| Formula | Space group | System | Theory | Average volume per atom [Å3/atom] |
|---|---|---|---|---|
| Ta4ZrC5 | R-3m | at 10 GPa | MACE-MPA-0 (machine-learned potential) | 11.2 |
| KCd4La | F-43m | - | DFT (PBEsol) | 26.0 |
| NiPtMnCo2Al5 | Pm | - | SevenNet-l3i5 (machine-learned potential) | 12.6 |
| Cd2AsCl | R3m | - | r²SCAN+D3(BJ) | 28.8 |